Computed values

formula & space group & system & method & remark & result \\
\hline
wurtzite GaN with La on 33.3% of the cation sites & - & (0001) film at +1% biaxial strain, one quasi-random Ga32La16N48 cell, single domain & PBEsol & not checked against measurements & elastic stiffness coefficient c11 (Voigt notation) 166 GPa; elastic stiffness coefficient c12 (Voigt notation) 94 GPa; elastic stiffness coefficient c13 (Voigt notation) 94 GPa; elastic stiffness coefficient c33 (Voigt notation) 189 GPa; elastic stiffness coefficient c44 (Voigt notation) 37 GPa \\
reaction BC* → B* + C* on Al-terminated θ-CuAl2(001) & - & - & harmonic transition-state theory on optB88-vdW//rev-vdW-DF2 & the same calculation in rev-vdW-DF2 missed its lab check on barriers; the saddle has no imaginary mode on a rigid slab; the barrier may be too low, as DFT didn't follow the whole path & log10 of the forward rate constant in s⁻¹ at 200 °C -6.2; log10 of the forward rate constant in s⁻¹ at 300 °C -2.8; log10 of the forward rate constant in s⁻¹ at 400 °C -0.5; log10 of the reverse rate constant in s⁻¹ at 300 °C, per site at unit coverages 2.2 \\
brookite TiO2 with 1 Pb for Ti and 1 O vacancy in 8 formula units & - & lowest arrangement found, stress-free, space group P1 & HSE06 on r²SCAN+rVV10 geometries & not checked against measurements; the brookite cell is partly reconstructed; the brookite cell's phonons weren't tested & calculated band gap 3.74 eV \\
SiH$_4$ on the fluorinated β-Ga$_2$O$_3$(010) surface carrying 2.9 terminal and 8.7 bridging F atoms per nm² & - & molecular adsorption, coverage 0.73 nm⁻² & r²SCAN+rVV10 & the surface is metastable, as it has a lower form & shortest adsorbate–surface H–Ga distance 1.82 Å; largest Δr(Si–H) upon adsorption 0.048 Å \\
SiCl$_3$F on Si-terminated CoSi$_2$(111) & - & - & optB88-vdW//rev-vdW-DF2 & the same calculation in rev-vdW-DF2 missed its lab check on binding energies & harmonic Gibbs free energy of adsorption at 10 Pa and 200 °C 0.71 eV; harmonic Gibbs free energy of adsorption at 10 Pa and 300 °C 0.95 eV; harmonic Gibbs free energy of adsorption at 10 Pa and 400 °C 1.19 eV \\
ScCuSi & P-62m & r2SCAN structure & PBEsol + Boltzmann transport with a constant mean free path & not checked against measurements & transverse ordinary magnetoresistance Δρ/ρ$_0$ (three-axis mean, B × mean free path = 100 T·nm) 1.7 %; transverse ordinary magnetoresistance Δρ/ρ$_0$ (three-axis mean, B × mean free path = 1000 T·nm) 54 %; relative resistivity change from orbital motion in a longitudinal magnetic field, averaged over three axes at Bℓ = 100 T nm 0.65 %; relative resistivity change from orbital motion in a longitudinal magnetic field, averaged over three axes at Bℓ = 1000 T nm 13 % \\
clean Ru(0001) surface & - & reaction Ru(dmbd)(CO)3 → Ru(dmbd)(CO)3* (between the inhibitors; Ru(dmbd)(CO)3 = tricarbonyl(2,3-dimethylbutadiene)ruthenium) at a full inhibitor layer of aniline (bound by aniline → C6H6N* + ½ H2; 1.9 per nm²), simulation cell cross-section 1.57 nm² & r²SCAN+rVV10 & not checked against measurements; the top may be a constrained point on the way into the layer & transition-state level, with the zero of energy at the separated reactants -0.55 eV; transition-state energy relative to the adsorbed state 0.34 eV \\
freestanding (111)-oriented film of cubic ZrO$_2$ (P$\bar{4}$3m, 5 cation layers thick) & - & F substituted for O at 2 F per O, 2 O replaced per 45 Å² on each face & one-shot HSE06 on r²SCAN+rVV10 orbitals and geometries & not checked against measurements & bulk energy difference ΔE, parent phase minus monoclinic (P21/c) phase 126.6 meV per cation \\
TiN(100) (clean surface) & - & reaction C6H6N* + H2O → aniline + OH* at a full inhibitor layer of aniline (bound by aniline → C6H6N* + ½ H2; 4.5 per nm²), 1.78 nm² surface unit cell, gas-phase pressure of 10 Pa & transition-state theory on rev-vdW-DF2//r²SCAN+rVV10 & r2SCAN+rVV10 missed its lab check on layers' densities and losses & activation energy of the reaction from the adsorbed state, from the local Arrhenius slope at 250 °C 0.06 eV; log10 of the first-order rate constant for reaction of the adsorbed species, in s⁻¹, at 250 °C 12.2; log k$_b$ (base 10, backward reaction, s⁻¹) at 250 °C 11.0; Arrhenius-form activation energy for release of the gaseous product from the surface at 250 °C 1.47 eV; decadic logarithm of the rate constant for release of the gaseous product from the surface in s⁻¹ at 250 °C 4.5; log10 of the reaction probability at 250 °C -1.2 \\
the gas-phase ligand exchange Cu(Me-amd) + Zn(C2H5)2 → Cu(C2H5) + Zn(Me-amd)(C2H5) & - & Me-amd: N,N'-dimethylacetamidinate & ωB97M-V//ωB97X-D3(BJ) & not checked against measurements & enthalpy of reaction at 298 K -28.5 kJ mol⁻¹; reaction Gibbs energy Δ$_r$G at 100 °C and 1 bar -25.4 kJ mol⁻¹; reaction Gibbs energy Δ$_r$G at 200 °C and 1 bar -24.3 kJ mol⁻¹; reaction Gibbs energy Δ$_r$G at 300 °C and 1 bar -23.2 kJ mol⁻¹; reaction Gibbs energy Δ$_r$G at 400 °C and 1 bar -22.1 kJ mol⁻¹ \\
the gas-phase dissociation Os(OH)2⁻ → Os(OH) + OH⁻ & - & - & ωB97M-V//ωB97X-D3(BJ) & not checked against measurements; includes a large, rough spin-orbit shift & 0 K dissociation energy 4.10 eV \\
In_Ga defect in a free-standing GaS monolayer & - & - & HSE06 & such sites, shapes and spins missed their lab check & total spin magnetisation (q = 0) 0.0 μ_B; d$_{NN}$(In–S), q = 0 2.50 Å; q$_{Bader}$(In), charge state 0 0.91 e; total spin magnetisation (q = -1) 1 μ_B; d$_{NN}$(In–S), q = -1 2.53 Å; q$_{Bader}$(In), charge state -1 0.79 e \\
amorphous oxide of In and Zn in the atomic ratio 1:1 & - & Zn atom (bonded to 4 O; 2.62 Å from the defect) (the lower in coupling of 2 such) at interstitial H (charge +1; as a hydroxyl; nearest metals Zn at 2.5 Å, Zn at 2.6 Å, Zn at 2.6 Å, Zn at 2.7 Å and Zn at 2.7 Å) & r2SCAN & such values missed their lab check; a learned potential made the glass; the structure isn't a minimum in HSE06; includes a lasting rearrangement of the glass & ⁶⁷Zn NMR quadrupolar coupling parameter C_Q -16.1 MHz; electric field gradient asymmetry parameter 0.46 \\
SiC (polytype 3C, space group F-43m, dopant Sb, C-site dopant occupancy 3.7%, concentration 1.8×10²¹ cm⁻³) & - & neutral dopants in a periodic supercell, undoped r2SCAN lattice parameters, without SOC & TASK on r²SCAN geometries & the same calculation in HSE06 missed its lab check & calculated host band gap change from the same number of free electrons alone (jellium countercharge, no dopant atoms) -0.053 eV; m*$_e$,opt of the undoped host at matched carrier density with jellium compensation 0.354 mₑ; unscreened Drude plasma energy with the dopants replaced by jellium at the same free-electron density 2.64 eV \\
amorphous oxide of Ga and Zn in the atomic ratio 1:2 & - & O atom (bonded to 1 Ga and 3 Zn; 3.15 Å from the defect) at interstitial H (charge -1; as a hydroxyl; nearest metals Zn at 2.5 Å, Zn at 2.7 Å, Zn at 2.8 Å, Ga at 2.9 Å and Ga at 3.0 Å) & r2SCAN & such values missed their lab check; a learned potential made the glass; it may ionize in a larger cell; metals trap two of the electrons, and in HSE06 such forms are almost never as stable as charge +1; the sign means little, as η is near 1 & nuclear quadrupole coupling constant C_Q of ¹⁷O -1.84 MHz; electric field gradient asymmetry parameter 0.92 \\
amorphous InGaZnO4 & - & O atom (bonded to 1 In and 2 Ga; 2.98 Å from the defect) at an O vacancy (charge +2; the missing O was bonded to 1 In, 1 Ga and 2 Zn; nearest metals Zn at 2.2 Å, Zn at 2.4 Å, In at 2.4 Å, Ga at 3.0 Å and In at 3.6 Å) & HSE06 on r²SCAN geometries & such values missed their lab check; a learned potential made the glass; includes a lasting rearrangement of the glass & nuclear quadrupole coupling constant C_Q of ¹⁷O 4.98 MHz \\
elementary step P(CH$_3$)$_3$* + * → P(CH$_3$)$_2$* + CH$_3$* on Cu(111) & - & - & r²SCAN+rVV10//rev-vdW-DF2 & not checked against measurements & energy change of the surface reaction, each species adsorbed on its own 0.63 eV \\
amorphous form of In$_2$O$_3$ & - & In atom (bonded to 6 O at 2.01 to 2.48 Å), quenched sample no. 1, free of defects & LAK on r²SCAN geometries & such values missed their lab check, which had only other elements; a learned potential made the glass & indium-115 quadrupolar coupling C_Q -257 MHz \\
α-Al$_2$O$_3$ & R$\bar{3}$c, rhombohedral & phosphorus substitutional on oxygen & r²SCAN with HSE06 band edges & an unsure finite-size correction; the host's gap may be too narrow; this method missed its lab check & trap level E$_t$ − E$_v$ (5+/4+) 2.23 eV; trap depth E$_c$ − E$_t$ (5+/4+) 5.88 eV; trap level E$_t$ − E$_v$ (4+/3+) 3.16 eV; trap depth E$_c$ − E$_t$ (4+/3+) 4.95 eV; trap level E$_t$ − E$_v$ (3+/+) 3.50 eV; trap depth E$_c$ − E$_t$ (3+/+) 4.61 eV \\
the gas-phase dissociation SiHMe2Cl⁺ → SiMe2Cl⁺ + H & - & - & ωB97M-V//ωB97X-D3(BJ) & not checked against measurements & 0 K dissociation energy 0.49 eV \\
α-quartz GeO$_2$ & P3$_1$21, trigonal & hydrogen in an interstitial position neighboring a vacant oxygen site, charge state +1 & r2SCAN & such values missed their lab check & initial-state O 1s BE shift vs. pristine bulk (one atom, 1.4 Å from defect center) 2.43 eV; initial-state Ge 2p BE shift vs. pristine bulk (one atom, 1.5 Å from defect center) 1.28 eV; initial-state Ge 2p BE shift vs. pristine bulk (one atom, 2.2 Å from defect center) 0.94 eV; initial-state O 1s BE shift vs. pristine bulk (one atom, 2.4 Å from defect center) 1.06 eV; initial-state O 1s BE shift vs. pristine bulk (one atom, 2.7 Å from defect center) 0.56 eV; initial-state ΔE$_B$(O 1s), defective minus perfect crystal, for a single atom 2.8 Å from the defect centre (lower signed value of 2 site types there) 0.66 eV \\
slab model of the orthorhombic Pca21 HfO$_2$ (001) surface (free-standing, 6 cation layers) & - & polar axis along c, 1×2 supercell (52 Å²) with 2 OH⁻ adsorbed on the positive surface and 2 H⁺ on the negative surface, 2 In substituting for Hf and 1 oxygen vacancy, dopants in the outermost cation layer of the negative polar surface & r²SCAN+rVV10 & this method missed its lab check & segregation energy from the film's middle (negative if favorable) -0.441 eV per In \\
CH3C(O)CHCCHC adsorbed on Ir(111) & - & - & optB88-vdW//rev-vdW-DF2 & the same calculation in rev-vdW-DF2 missed its lab check & formation energy (gas-phase references: CH$_4$, H$_2$O, H$_2$) 5.70 eV \\
interstitial H near the interface of amorphous Al2O3 on β-Ga2O3(-201) & - & 5.3 Å from interface 1 in a-Al$_2$O$_3$, bonded to 1 O for q = +1 and to 2 Al for q = -1 & r2SCAN & one site in one model; shallow levels aren't counted & stable charge across the gap of β-Ga2O3 1 e \\